DFT results

Task: estimate the ωB97M-V//ωB97X-D3(BJ) result for gaseous AlH2(NEtMe2) (name: (ethyldimethylamine)dihydridoaluminium).
Answer: Al 3p AO contribution to the ionized MO (vertical ionization) 61 %, Al 3s AO contribution to the ionized MO (vertical ionization) 19 %, H 1s AO contribution to the ionized MO (vertical ionization) 11 %, proportion of the orbital losing an electron on vertical ionization that is not described by the free atoms' occupied shells 6 % and RMS radius of the vertically ionized orbital 1.9 Å

Task: estimate the a mean-field microkinetic model on r2SCAN+rVV10//rev-vdW-DF2 (worse than guessing on published processes) result for Rh thermal ALD on Rh(111) with Rh(acac)3 as precursor, O2 as first co-reactant and CH3OH as second co-reactant (doses: 10 Pa for 2 s then 100 Pa for 10 s then 100 Pa for 10 s, with 5 s purges, acac: acetylacetonate) (remark: this model missed its lab check; the model has no sink for the precursor's carbon, so any that stays limits growth; no sign that the precursor is stable; the slab's lower magnetic state isn't used).
Answer: T_max of the ALD window (temperature scan from 50 to 400 °C) 400 °C

Q: What does r2SCAN + Landauer transport give for Mg substituting for Ni at the (110) twin boundary in MnP-type NiSi (1.47 solute atoms per nm²) (remark: this method missed its lab check on pure metals' clean boundaries; may not be converged)?
A: The RA_doped − RA_clean is 0.030 fΩ m², the RA is 1.20 fΩ m², the ⟨R⟩, average electron reflection probability is 42.1 % and the Landauer–Büttiker conductance per unit area is 0.3504 ×10¹⁵ S/m².

Q: What does r2SCAN give for an In atom (bonded to 6 O; 3.24 Å from the defect) at an O vacancy (charge +2; the missing O was bonded to 3 In; nearest metals In at 2.0 Å, In at 2.3 Å, In at 2.7 Å, In at 3.2 Å and In at 3.3 Å) in In-Zn-O in the amorphous phase (In:Zn at. ratio 5:1) (remark: such values missed their lab check, which had only other elements; a learned potential made the glass)?
A: The quadrupole coupling constant C_Q of ¹¹⁵In is 307 MHz and the EFG asymmetry parameter η is 0.40.

Q: What does HISS give for N on O's site in amorphous Ga-Zn oxide (Ga:Zn = 1:1) (at an O site originally bonded to Ga at 1.88 Å, Ga at 1.88 Å, Ga at 1.97 Å, Fermi level at the conduction band minimum, against ½N2 and ½O2) (remark: a learned potential made the glass; not checked against measurements, and a related check on crystals missed; a single hole may be bound too weakly; one site in one model)?
A: The ΔE_f (charge 0) is 4.42 eV.

Q: What does HSE06 on r2SCAN geometries give for an O atom (bonded to 1 In and 3 Zn at 1.96 to 2.20 Å) in melt-quenched amorphous InGaZnO4 (quench rate 3 K/ps) (quenched structure 7, no defects) (remark: such values missed their lab check; a learned potential made the glass)?
A: The oxygen-17 quadrupolar coupling C_Q is -2.15 MHz.

Q: What does HSE06 on r2SCAN+rVV10 geometries give for an unsupported (110) nanosheet comprising 6 cationic layers of t-HfO2 (P42/nmc) (indices w.r.t. 3.6×3.6×5.2 Å cell, O swapped for 2 F on both sides, 2× per side per 26 Å²) (remark: not checked against measurements; it may have no barrier to the lower form; the bare film was held to its symmetry; only metastable)?
A: The reaction energy relative to the bare film per O replaced by 2 F, consuming HF and releasing H2O (negative if favorable) is -2.654 eV and the ΔIP vs. bare film (bulk VBM reference, mean of both surfaces) is 0.05 eV.

Task: estimate the r2SCAN on r2SCAN+rVV10 geometries result for Si substituting for Hf at the 180° domain wall on (100) in ferroelectric orthorhombic (Pca2_1) HfO2 (defect of charge 0 at (0.5, 0, 0.5) in paraelectric parent coordinates, one per 51 Å² of wall, tetragonal pattern unreversed, polar layers unshifted) (remark: not checked against measurements; the wall slides freely from some places; the fixed cell favours places midway through a step).
Answer: E_bind (defect–wall, positive when attractive) 1.272 eV

Task: estimate the PBEsol on HSE06 geometries result for C on Si's site next to Ge on Si's site in alpha-quartz SiO2 [P3221] (charge -1, spin 1/2, about C1 symmetry, nucleus: O with 1 Si at 1.60 Å and 1 Ge at 1.90 Å, 1.9 Å from the atom with the most spin) (remark: this charge is never the stable one; the sign means little, as η is near 1).
Answer: oxygen-17 quadrupole coupling constant (QCC) -3.90 MHz

Q: What does r2SCAN-D4/SMD//B3LYP-D4 with no outer waters give for the aqueous conversion of [VOCl2(OH)(H2O)2] (distorted octahedral, singlet) to [VOCl2(OH)(H2O)] (square pyramidal, singlet) (reaction balanced with liquid water) (remark: not checked against measurements)?
A: The standard Gibbs energy change (ΔG°, 25 °C) is 7.7 kJ/mol.

Task: estimate the r2SCAN+rVV10 result for one In atom on a perfect, vacancy-free 1T-ZrS2 ML sheet (freestanding) (transition-state structure for through-plane migration across the sheet).
Answer: out-of-plane distance from the centre plane of the sheet 0.65 Å, electrons lost by In according to Bader charge analysis 0.53 e, atomic moment of indium by Hirshfeld analysis 0.18 μ_B, total magnetisation 1 μ_B, shortest indium–sulfur distance 2.54 Å and shortest indium–zirconium distance 2.72 Å

Q: What does ωB97X-D3(BJ) give for gaseous W(CO)4(N2)⁺ (doublet, cation of: tetracarbonyl(dinitrogen)tungsten)?
A: The zero-point vibrational energy is 1.109 eV.